DFT results

At the vdW-DF3-opt1 level, Ba3BiO (space group Pm-3m) shows a theoretical band gap of 0.0 eV.